Computed values

NaTiO(PO4) in P21/c by r2SCAN shifted to the HSE06 gap => n∞ 1.87, electronic dielectric constant 3.49, refractive index n (λ = 589 nm) 1.91, birefringence in the long-wavelength limit 0.228, birefringence at 589 nm 0.254, Abbe no. 27